DFT results

Calculations on C on O's site next to La on Hf's site in monoclinic HfO2 in P21/c (charge -1, at a 4-fold site of O, C1 symmetry) with PBEsol at r²SCAN's lattice yield a C-O bond distance at the defect site of 1.552 Å.